Computed values

[DFT (PBEsol)] SnTi2N, (11-20)-oriented film, ca. 8 Å thick, in the ordered crystal's own setting: near-Fermi-level density of states (DOS, window half-width ≈ 0.2 eV) = 0.652 states/eV per atom
[DD-RSH-CAM] orthorhombic AgNa2I2Cl (space group #71): calculated band-gap energy = 4.1 eV
[rSCAN] Ba2MgB2S6 (space group C2/m), (100) surface, 9.9 Å film: electron affinity χ = 2.3 eV
[HSE06 hybrid DFT] tetragonal Nb4O5 (space group #137), point defect Hf(Nb), sublattice concentration 1/16: near-Fermi-level density of states (DOS, window half-width ≈ 0.4 eV) = 0.178 states/eV per atom
[r2SCAN meta-GGA] hexagonal Fe6ZrGe6 (space group #191), neutral point defect Vac(Fe), supercell size: 39 atoms (remark: not the ground state): near-Fermi-level density of states (DOS, window half-width ≈ 0.4 eV) = 0.516 states/eV per atom, spin polarization near the Fermi level = -14.59 %, total magnetization of the cell = 37.97 μ_B, highest spin magnetic moment among all atomic sites = 2.497 μ_B
[DD-RSH-CAM] tetragonal palladium(II) oxychloride (space group #141): calculated band-gap energy = 3.2 eV
[DFT (PBEsol)] orthorhombic magnesium tetraboride (space group #62), point defect Fe(B) (6-fold site), sublattice concentration 1/32: energy of substitution = 2.6 eV
[r2SCAN meta-GGA] orthorhombic Al5Ge (space group #65), neutral point defect Ge(Al) (site 1 of 3), supercell size: 36 atoms: mean radial shift ⟨Δr⟩ of the defect's first neighbours (negative if inward) = 0.027 Å, maximum host-atom displacement Δr_max = 0.091 Å
[r2SCAN meta-GGA] monoclinic NiFe5Hf6 (space group #12), point defect Os(Fe) (site 2 of 3), sublattice concentration 1/10: lattice parameter a = 7.685 Å, lattice parameter b = 13.36 Å, lattice parameter c = 4.450 Å, average distance from the dopant site to its 8 nearest neighbors = 2.750 Å, ΔV_atom/V_atom = 1.258 %
[r2SCAN meta-GGA] tetragonal Sn2Pb3S3Se2 (space group #107): CBM effective mass = 0.56 m0
[r2SCAN meta-GGA] Ti3Ni (space group P63/mmc) (remark: doubtful: it includes the strain energy of another functional's geometry): ΔEf = -0.1 eV per atom
[DFT-LDA] La2RhPtP2 (space group P-6m2): near-Fermi-level density of states (DOS, window half-width ≈ 0.2 eV) = 0.363 states/eV per atom
[SOGGA] rhombohedral AgMgCl3 (space group #148), (11-20)-oriented surface, 6.5 Å thick: electron affinity χ = 3.8 eV
[r2SCAN meta-GGA] HfTiV2O8 (space group Cmmm): near-Fermi-level density of states (DOS, window half-width ≈ 0.4 eV) = 0.195 states/eV per atom, spin polarization near the Fermi level = 98.33 %, highest spin magnetic moment among all atomic sites = 0.885 μ_B
[r2SCAN meta-GGA] orthorhombic Cu3SbS4 (space group #31): near-Fermi-level density of states (DOS, window half-width ≈ 0.4 eV) = 0.266 states/eV per atom
[HSE06 hybrid DFT] tetragonal GaIn2AsSb2 (space group #119): calculated occupied-unoccupied gap = 0.141 eV
[DFT (PBEsol)] orthorhombic Pd13Mo3 (space group #38), neutral point defect Pd(Mo) (next to 1 Mo and 11 Pd), supercell size: 32 atoms: near-Fermi-level density of states (DOS, window half-width ≈ 0.4 eV) = 0.981 states/eV per atom
[r2SCAN meta-GGA] Ga4AsSb3 (space group Cm), neutral Sb interstitial, 32-atom cell: maximum host-atom displacement Δr_max = 2.038 Å
[HISS] triclinic AgV2O6 (space group #2), (1 0 0)-oriented surface, 13.8 Å thick: calculated band-gap energy = 2.4 eV
[TM] AlB2-type Ga2Ba, (11-20)-oriented surface, 8.7 Å thick: electron work function = 3.0 eV
[r2SCAN meta-GGA] monoclinic Ti3Nb2C5 (space group #12), (1 0 0)-oriented surface, 8.9 Å thick: electron work function = 3.9 eV
[HSE12] La2PtAl (space group R3m), (11-20) surface, 11.3 Å film: near-Fermi-level density of states (DOS, window half-width ≈ 0.2 eV) = 0.615 states/eV per atom
[r2SCAN meta-GGA] tetragonal Ga4La3Cl (space group #140), point defect In(Ga), sublattice concentration 1/16: lattice parameter a = 8.232 Å, lattice parameter c = 11.46 Å, average distance from the dopant site to its 3 nearest neighbors = 2.754 Å, ΔV_atom/V_atom = 1.111 %
[r2SCAN meta-GGA] Cs2Cu3SnF12 (space group R-3m) (remark: not the ground state): calculated largest gap near EF = 1.286 eV, calculated occupied-unoccupied gap = 1.286 eV
[DFT-LDA] trigonal zirconium monochloride (space group #164), 2D sheet, thickness 1 layer: near-Fermi-level density of states (DOS, window half-width ≈ 0.2 eV) = 0.563 states/eV per atom
[HSE06 hybrid DFT] tetragonal CuPdPtHf (space group #119), (1 0 0)-oriented surface, 9.9 Å thick: near-Fermi-level density of states (DOS, window half-width ≈ 0.2 eV) = 0.550 states/eV per atom
[WC] ferroelectric orthorhombic hafnium oxide, point defect Mg(Hf), sublattice concentration 1/8: calculated largest gap near EF = 4.012 eV, calculated occupied-unoccupied gap = 0.070 eV; vs measured: undoped HfO2 (phase not stated): band gap = 6.0 eV
[r2SCAN meta-GGA] monoclinic AuPtCa4 (space group #15): near-Fermi-level density of states (DOS, window half-width ≈ 0.4 eV) = 0.554 states/eV per atom
[r2SCAN meta-GGA] tetragonal CuTiGeSi (space group #129): average volume per atom = 14 Å^3/atom
[r2SCAN meta-GGA] 4H-GeC (space group P63mc), neutral Ge vacancy (site 1 of 2), 32-atom cell, Ge-rich: E_form = 6.3 eV
[r2SCAN meta-GGA] trigonal Pt2YB (space group #153), point defect Ni(Pt), sublattice concentration 1/18: energy of substitution = 1.2 eV
[DFT (PBEsol)] CdMg2ZnTe4 (space group Pmm2): CBM effective mass = 0.12 m0